DFT results

| Compound | Case | Theory | Remark | Result |
|---|---|---|---|---|
| interstitial oxygen close to the interface of SiO2 with the (1-100) face of 4H-SiC | interface 2, 0.1 Å into a-SiO2, charge +2: bonded to 1 C + 2 Si, charge -2: bonded to 2 Si | HISS | one site in one model; a metastable level in HSE06; its rebonding leaves an atom further out short of a bond; its depth differs with its charge; the same calculation in HSE06 missed its lab check | thermodynamic charge-state transition energy (-1/-2) measured from the valence band top of 4H-SiC 2.71 eV |
| interstitial O at the coincidence interface of tetragonal MoSi2(110) with O-terminated α-quartz SiO2(0001) | one impurity atom per 1.59 nm², near-coincidence match of 9:7 surface cells, in-plane rotation 19°, misfit accommodated by straining SiO2 4.4% and 4% | PBEsol | the same calculation in r2SCAN missed its lab check; an idealized interface, with no sites tried inside the SiO2; the partner has distorted; the fracture surfaces are metastable; the conductor would break within itself first; the bare oxygen-rich face may have a lower form | Rice-Wang embrittlement energy per solute atom, signed negative for embrittlers and positive for cohesion enhancers, solute ending up on the MoSi2 fracture surface 0.07 eV |